Formula & System & Theory & Remark & Result \\
\hline
otherwise H-terminated Ge(001)-(2×1) & reaction Al(CH3)3(g) → Al(CH3)2* + CH3* (dissociative adsorption) at the two atoms of one dimer (bare Ge and bare Ge), 2.56 nm² slab cell & HSE06-D3(BJ)//r2SCAN+rVV10 & not checked against measurements & ΔE$_{ads}$ before reaction (negative if bound) -0.93 eV; energy of the product relative to the separated reactants -2.05 eV \\
4H-SiC & Cl–F defect pair (Cl$_{\mathrm{C}}$–F$_{\mathrm{i}}$), 4H polytype, charge +1, spin 1/2, on the hexagonal site of C, about C1 symmetry, nucleus: F with 1 Si at 1.75 Å, part of the defect, 2.81 Å from the atom with the most spin & DD-PBE0 on HSE06 geometries & - & isotropic ¹⁹F hyperfine coupling constant -1.28 MHz; anisotropic hf coupling A$_{aniso}$ of ¹⁹F (A∥ = A$_{iso}$ + 2A_aniso) 1.77 MHz; N↑ − N↓ in the atom's Voronoi cell 0.006 electrons \\